DFT results

- amorphous-phase InGaZnO4, O atom (bonded to 1 In, 1 Ga and 1 Zn; to 1 In, 1 Ga and 2 Zn without the defect; 3.81 Å from the defect) at interstitial H (charge -1; as a hydroxyl; nearest metals Zn at 2.3 Å, Ga at 2.4 Å, Zn at 2.6 Å, Ga at 2.7 Å and Zn at 2.7 Å): LAK on r2SCAN geometries (remark: such values missed their lab check; a learned potential made the glass; the structure isn't a minimum in HSE06; it may ionize in a larger cell; metals trap two of the electrons, and in HSE06 such forms are almost never as stable as charge +1; includes a lasting rearrangement of the glass) electric quadrupole coupling constant C_Q of the O-17 nucleus 3.15 MHz